Within AM05, HfSiO4 [P-6m2] (-3% biaxial strain in the (0001) plane) is found to have a hole mass (harmonic mean over directions) of 1.841 m_e.